[HSE06] BaSrAu2Si2 [P-6m2], 1 + 1 superlattice (remark: doubtful: it includes the strain energy of another functional's geometry): energy of formation = -0.58 eV/atom
[PBEsol] orthorhombic MoNi3Cu2Pd2 [#25], superlattice, 1/1 stacking: energy of formation = 0.08 eV/atom
[mBEEF] 1T-MnSe2 [#164] (remark: doubtful: it includes the strain energy of another functional's geometry): energy of formation = -0.52 eV/atom; vs observed: MnSe2 (Pa-3): formation enthalpy -40 kcal/mol
[r2SCAN+SOC] orthorhombic Zr2Ti2IrCu [#25], superlattice, 2/2 stacking: energy of formation = -0.37 eV/atom
[r2SCAN] orthorhombic ordered In2Se0.5S0.5 [#38]: energy of formation = -0.41 eV/atom
[r2SCAN] Cu2AuGaSe2S2 [Fmm2], 1 + 1 superlattice: energy of formation = -0.35 eV/atom
[SCAN] tetragonal Hf4ZnSn [#123], superlattice, 1/1 stacking (remark: doubtful: it includes the strain energy of another functional's geometry): energy of formation = -0.23 eV/atom
[PET-MAD-S 1.6+D3(BJ) (machine-learned potential)] rhombohedral AcHFI [#160]: energy of formation = -2.40 eV/atom